Computed values

α-aluminum(III) oxide (R-3c, no. 167), Hg_Al center, spin state with total moment 1 μB for defect charge -2 and 0 μB for defect charge -3 / HISS (remark: this method missed its lab check) / triple acceptor level (2-/3-) above Ev 8.22 eV / triple acceptor level (2-/3-) below Ec 1.22 eV
atomic Br adsorbed on Sc/Si-terminated ScSi(010) (axes c < a < b) / r2SCAN+rVV10//rev-vdW-DF2 (remark: the same calculation in rev-vdW-DF2 missed its lab check on binding energies) / Gibbs free energy change on adsorption (harmonic) at 200 °C and 10 Pa -3.56 eV / Gibbs free energy change on adsorption (harmonic) at 300 °C and 10 Pa -3.36 eV / Gibbs free energy change on adsorption (harmonic) at 400 °C and 10 Pa -3.16 eV